Sc5GeS5 (C2/m), (100) surface, 11.0 Å film by HSE06 hybrid DFT → N(E) within ~0.2 eV of E_F 0.334 states/eV per atom
Ge4SSe3 (P21/m) by HSE06 hybrid DFT → calculated smallest valence-to-conduction band gap at the same k-point 1.549 eV, reciprocal of the direction-averaged inverse hole effective mass 0.444 m_0
tetragonal HfVO4 (#109) by r2SCAN meta-GGA → V/N 11.1 Å³ per atom
monoclinic Rb2CaSn2Se4 (#12), (010)-oriented surface, 8.3 Å film by HSE12 → ionization energy 4.64 eV